| crystal | space group | case | theory | calculated direct band gap [eV] | observed |
|---|---|---|---|---|---|
| 4H-SiC | P63mc | +1.5% biaxial strain in the (0001) plane | HSE06@PBE | 4.393 | unstrained SiC (3C, F-43m): smallest direct gap = 6.0 eV (298 K) |